Computed values

DFT-PBEsol gives w-CuBr with a 180° domain wall on (101̄0) (IDB* model of the zigzag inversion domain boundary, ε_11 = ε_22 = -3% (3 = polar axis)) (remark: not checked against measurements) a domain-to-domain polarization change, ΔP of 68.8 μC cm⁻². DFT-PBEsol gives the 180° (010) wall between ferroelectric domains of Pca21 orthorhombic HfO₂ (with the tetragonal pattern reversed and the polar layers shifted by half a cell, at +2% biaxial strain across the polar axis) (remark: not checked against measurements) a polarization change across the domain wall, O staying in its cation tetrahedron of 94.2 μC cm⁻².